{"formula": "BaSrW2O8", "sg": "I-4", "xc": "rSCAN", "calculated E_gap [eV]": 4.91}